Relaxed structures from a DFT study of these cases:
- B on Si's site with added H near the interface of SiO2 on Si(001) (model 2)
- B on Si's site near the interface of SiO2 on Si(001) (model 2)

They can include metastable forms and reference structures, such as a clean host or a free molecule. Learned potentials proposed many of the starting structures, and made any amorphous part.

A periodic cell (BH7O84Si166), relaxed in HSE06:
258
Lattice="12.1738 0 0 0 12.1738 0 0.0833 -0.0539 29.9199" pbc="T T T"
H 12.101 8.167 0.082
Si 9.046 6.949 0.237
Si 7.023 10.752 0.56
Si 4.104 5.263 0.691
O 7.833 7.935 0.69
Si 0.928 0.413 0.844
O 8.594 5.585 0.975
Si 10.047 3.014 1.121
O 3.891 6.812 1.095
Si 11.143 7.759 1.121
H 3.522 1.235 1.177
Si 0.007 4.104 1.244
O 2.039 11.435 1.179
Si 4.91 1.764 1.251
Si 10.903 11.651 1.295
O 2.984 9.11 1.921
Si 7.306 8.85 1.962
Si 6.15 0.06 2.236
Si 1.125 2.345 2.314
Si 8.731 4.595 2.27
Si 4.738 3.767 2.389
Si 3.543 7.662 2.442
Si 9.914 1.158 2.517
Si 12.041 6.073 2.489
Si 10.991 9.662 2.495
Si 2.512 10.574 2.483
Si 5.587 8.009 3.535
Si 6.733 4.274 3.564
Si 9.023 9.199 3.636
Si 4.354 11.511 3.634
Si 7.918 0.672 3.669
Si 2.954 3.011 3.693
Si 1.79 6.682 3.717
Si 11.647 1.821 3.896
Si 10.273 5.46 3.852
Si 0.634 10.241 3.855
Si 6.127 6.128 4.921
Si 3.677 1.176 4.995
Si 7.289 2.487 5.028
Si 4.946 9.73 5.029
Si 8.487 10.999 5.037
Si 2.387 4.844 5.063
Si 9.622 7.358 5.052
Si 10.973 3.657 5.186
Si 1.219 8.438 5.175
Si 0.055 12.127 5.162
Si 4.287 5.464 6.326
Si 5.461 1.851 6.393
Si 9.108 3.034 6.443
Si 7.854 6.703 6.425
Si 11.486 7.909 6.424
Si 3.098 9.122 6.398
Si 6.702 10.366 6.426
Si 10.333 11.548 6.415
Si 1.902 0.601 6.454
Si 0.628 4.262 6.506
Si 3.712 7.298 7.718
Si 6.092 0.02 7.752
Si 9.739 1.195 7.774
Si 1.286 2.432 7.841
Si 4.836 3.666 7.787
Si 8.5 4.87 7.78
Si 12.094 6.089 7.79
Si 7.272 8.53 7.782
Si 10.928 9.734 7.788
Si 2.485 10.936 7.781
Si 1.764 6.911 8.985
Si 7.923 0.583 9.118
Si 11.59 1.78 9.118
Si 6.686 4.247 9.132
Si 9.104 9.115 9.131
Si 0.617 10.346 9.107
Si 4.291 11.58 9.129
Si 10.316 5.449 9.175
Si 5.465 7.909 9.154
Si 3.034 3.139 9.28
H 2.233 5.582 9.76
Si 3.676 1.21 10.503
Si 7.311 2.391 10.469
Si 11.024 3.607 10.476
Si 6.031 6.059 10.49
Si 9.7 7.304 10.492
Si 1.202 8.572 10.543
Si 4.865 9.759 10.49
Si 8.528 10.942 10.491
Si 0.029 12.139 10.514
B 2.528 4.623 10.627
Si 0.792 4.255 11.682
Si 4.123 5.373 11.715
Si 9.163 2.96 11.796
Si 7.871 6.704 11.84
Si 6.698 10.356 11.836
Si 1.876 0.547 11.879
Si 5.505 1.775 11.868
Si 11.525 7.909 11.858
Si 3.057 9.164 11.874
Si 10.372 11.49 11.863
Si 1.265 2.442 13.108
Si 4.894 3.647 13.142
Si 8.509 4.807 13.069
Si 12.175 6.016 13.065
Si 3.678 7.261 13.083
Si 9.721 1.126 13.195
Si 7.348 8.582 13.202
Si 10.984 9.708 13.315
Si 2.435 10.923 13.347
Si 6.041 12.109 13.258
Si 11.612 1.792 14.416
Si 10.305 5.403 14.406
Si 1.802 6.728 14.353
Si 3.092 3.011 14.478
Si 6.74 4.246 14.486
Si 5.505 7.92 14.462
Si 7.882 0.5 14.58
Si 9.134 9.152 14.682
Si 4.272 11.48 14.741
Si 0.603 10.33 14.758
Si 10.975 3.585 15.746
Si 2.552 4.965 15.652
Si 7.397 2.427 15.819
Si 6.368 6.181 15.767
Si 9.422 7.089 15.815
Si 3.668 1.265 15.946
Si 12.159 0.143 15.985
Si 1.16 8.326 15.954
Si 4.858 9.532 16.08
Si 8.492 10.969 16.139
O 7.889 6.624 16.369
Si 0.62 4.466 16.909
Si 4.238 6.014 16.982
Si 11.486 7.26 17.096
Si 10.109 0.268 17.212
Si 5.567 1.972 17.17
Si 9.347 2.592 17.151
Si 1.794 0.907 17.326
Si 3.213 8.192 17.262
Si 6.741 9.942 17.515
O 12.124 5.828 17.554
O 5.327 3.322 18.043
O 6.022 0.833 18.224
H 2.154 11.953 18.22
Si 1.469 3.002 18.483
O 11.322 8.031 18.506
O 9.121 3.348 18.616
Si 4.283 4.393 18.657
O 3 8.478 18.87
O 2.905 3.601 18.986
Si 6.021 11.598 18.995
O 9.96 10.153 19.123
Si 7.278 8.397 19.338
O 8.832 7.866 19.425
Si 10.511 11.652 19.37
O 6.263 7.122 19.486
Si 10.256 8.633 19.529
O 4.54 11.374 19.62
O 0.504 2.961 19.782
O 12.074 11.702 19.84
O 4.882 4.933 20.057
Si 8.91 3.193 20.218
O 7.076 11.684 20.225
O 7.908 1.964 20.497
Si 2.945 8.305 20.48
H 7.043 9.219 20.546
O 9.653 0.046 20.622
Si 5.388 6.351 20.63
O 2.336 0.015 20.798
O 10.331 2.877 20.909
O 1.451 7.891 20.939
Si 8.13 0.447 21
O 8.257 4.479 20.964
O 4.08 7.251 20.981
O 10.991 8.655 20.956
Si 3.659 11.257 20.963
Si 11.91 2.767 21.178
O 3.246 9.72 21.177
Si 0.758 12.113 21.163
O 0.192 1.329 21.75
Si 12.206 7.908 21.717
O 11.713 6.378 21.823
O 6.319 5.975 21.909
O 4.544 11.69 22.235
O 0.106 3.858 22.29
Si 7.352 4.774 22.288
O 0.63 10.996 22.294
H 7.947 0.31 22.446
O 6.596 3.407 22.742
Si 12 5.286 22.962
O 0.124 8.643 23.167
O 8.253 5.213 23.567
Si 12.222 10.214 23.559
O 4.984 1.558 23.733
O 1.141 5.775 23.738
Si 4.605 -0.003 23.768
O 10.711 10.741 23.813
O 10.807 5.298 24.032
Si 6.111 2.641 24.084
O 3.158 11.922 24.443
Si 9.414 4.794 24.623
O 5.718 11.386 24.619
O 7.325 1.871 24.845
O 9.541 3.184 24.759
O 8.207 10.631 24.797
O 0.975 10.5 24.861
O 3.224 5.237 25.038
O 5.605 6.352 24.97
O 6.325 8.874 24.979
Si 9.724 11.098 25.041
O 5.458 3.741 25.056
O 9.651 0.541 25.231
Si 1.64 5.409 25.212
Si 6.725 10.388 25.364
Si 8.827 1.919 25.458
Si 4.734 5.096 25.499
Si 2.383 10.988 25.5
O 0.97 3.987 25.647
Si 6.034 7.596 25.903
O 3.3 9.72 25.905
O 9.171 5.473 26.077
O 1.259 6.628 26.212
O 10.305 10.198 26.249
O 2.902 2.452 26.576
Si 1.375 2.918 26.799
O 7.352 7.24 26.764
O 0.441 1.571 26.861
O 4.83 7.903 26.933
O 2.128 11.767 26.888
O 8.768 2.216 27.042
O 6.654 10.552 26.992
O 4.734 5.143 27.115
H 3.617 2.64 27.189
Si 8.26 6.02 27.297
Si 3.717 8.998 27.299
O 12.009 8.514 27.518
Si 1.077 7.438 27.602
Si 11.121 9.886 27.594
Si 0.894 0.237 27.696
O 7.296 4.802 27.781
O 2.412 8.299 27.941
O 12 11.217 27.878
O 5.414 2.911 28.107
O 1.162 3.701 28.18
Si 5.76 4.5 28.164
O 5.477 0.287 28.299
O 4.417 10.04 28.337
Si 5.822 10.866 28.374
O 9.284 0.16 28.538
Si 8.864 1.721 28.56
O 9.129 6.577 28.552
O 0.902 6.288 28.746
O 10.002 9.798 28.786
Si 5.845 1.668 29.065
O 1.269 0.734 29.194
O 7.438 1.807 29.306
Si 1.297 4.805 29.326
O 9.847 2.655 29.435
O 5.468 5.125 29.615
Si 9.391 11.098 29.615
O 2.855 4.757 29.81
